formula & symmetry & case & functional & result \\
\hline
CaNb$_{4}$O$_{6}$ & P4/mmm & - & DFT-r2SCAN & cell volume per atom 13 Å³/atom \\
Sr$_{5}$Cu$_{2}$O$_{8}$ & I4/mmm & - & perturbation theory (r2SCAN+U) & optical dielectric constant (AMSET input) 4.6 \\
Ca2CuAl2 & Immm & - & phonons alone in r2SCAN, at 300 K & electron mean free path at 300 K 10.2 nm; ρ$_{ph}$(300 K) 19.43 μΩ cm \\
Sr$_{6}$ZrO$_{8}$ & Fm$\bar{3}$m & - & DFT-HSE06 & κ$_{ph}$ at 600 K along the most thermally conductive direction, from the BTE at the HSE06 level 2.34 W m⁻¹ K⁻¹ \\
Sc4TiN5 & I4/m & spin-orbit: if heavy & r2SCAN with the coupling to phonons & r2SCAN electronic specific heat coefficient γ, including any spin-orbit correction 5.35 mJ/(mol K²) \\
RbAu$_{3}$Se$_{2}$ & P$\bar{3}$m1 & - & rev-vdW-DF2 & total magnetic moment per atom 0.0 μB/atom \\
Zn$_{2}$GeSiP$_{4}$ & I$\bar{4}$ & - & r2SCANh & total magnetic moment per atom 0.0 μB/atom \\
beta-CrPO$_{4}$ & - & - & LDA+U, by the generalised Bloch theorem & spin-spiral stabilisation energy relative to the most stable collinear order (generalised Bloch theorem) 0.3 meV per magnetic atom \\